Computed values

Within r²SCAN, the (1 0 0) facet of OsSc₂ (space group I4/mcm, No. 140) is found to have a work function of 2.51 eV.